First-principles data

formula  symmetry  system  method  result
tetragonal MgCdHg2S4  No. 115  -  PET-MAD-S 1.6 (machine-learned potential)  volume 25.1 Å³ per atom
rhombohedral BaPtGa2(11-20) slab  No. 166  8.6-Å-thick slab  PBEsol  surface energy 0.92 J/m²